Calculated properties

Hf₂CSi (Imm2, No. 44) was studied in SevenNet-0 (machine-learned potential), where its modulus of rigidity (Hill average) equals 61.77 GPa, its modulus of elasticity (Hill average) equals 162.8 GPa, its Hill-averaged Poisson ratio equals 0.318, its polycrystalline longitudinal sound velocity equals 4.535 km/s, its speed of sound (shear waves, polycrystal) equals 2.345 km/s and its Debye temperature ΘD from the average sound velocity equals 319.2 K.